First-principles data

compound, symmetry, theory, result
YMg9Zn2, I41/amd, DFT (r2SCAN), unscreened Drude plasma energy 3.36 eV; lowest unscreened intraband plasma energy over electric-field directions 3.26 eV; lowest plasmon frequency 11.19 eV; −Re(ε)/Im(ε) at a wavelength of 633 nm 0.87; solar absorptance of an opaque sample 24 %; daylight transmittance of a 10 nm film 18 %
Fe4Zn, I4/m, DFT (r2SCAN), unscreened Drude plasma energy 6.43 eV; lowest plasmon frequency 15.52 eV; −Re(ε)/Im(ε) at a wavelength of 633 nm 0.29; solar absorptance of an opaque sample 36 %; daylight transmittance of a 10 nm film 29 %; hyperbolic bandwidth 0.00 eV
VAlB4, Immm, DFT (r2SCAN), unscreened Drude plasma energy 3.49 eV; solar absorptance of an opaque sample 51 %; daylight transmittance of a 10 nm film 36 %; ⟨ε2^inter⟩ (800–2500 nm) 26
Heusler LiAg2Sn, -, DFT (r2SCAN), unscreened Drude plasma energy 7.11 eV; lowest plasmon frequency 1.89 eV; width of the transparent window on the high-energy side of the plasmon 0.00 eV; solar absorptance of an opaque sample 32 %; daylight transmittance of a 10 nm film 40 %; ⟨ε2^inter⟩ (800–2500 nm) 11
Ba4Pd3Ag, Pmm2, DFT (r2SCAN), unscreened Drude plasma energy 2.88 eV; lowest unscreened intraband plasma energy over electric-field directions 2.63 eV; lowest plasmon frequency 5.96 eV; solar absorptance of an opaque sample 54 %; daylight transmittance of a 10 nm film 38 %; hyperbolic bandwidth 0.00 eV
Ti2AgAl, P4/mmm, DFT (r2SCAN), unscreened Drude plasma energy 3.85 eV; lowest unscreened intraband plasma energy over electric-field directions 2.12 eV; lowest plasmon frequency 13.70 eV; solar absorptance of an opaque sample 42 %; daylight transmittance of a 10 nm film 23 %; hyperbolic bandwidth 0.00 eV
Ta6MnSn2, P-62m, DFT (r2SCAN), unscreened Drude plasma energy 3.09 eV; lowest unscreened intraband plasma energy over electric-field directions 2.45 eV; lowest plasmon frequency 19.90 eV; solar absorptance of an opaque sample 44 %; daylight transmittance of a 10 nm film 20 %; hyperbolic bandwidth 0.00 eV
Mn2RhSi, I-4m2, DFT (r2SCAN), unscreened Drude plasma energy 2.29 eV; lowest plasmon frequency 17.61 eV; solar absorptance of an opaque sample 46 %; daylight transmittance of a 10 nm film 18 %; ⟨ε2^inter⟩ (800–2500 nm) 32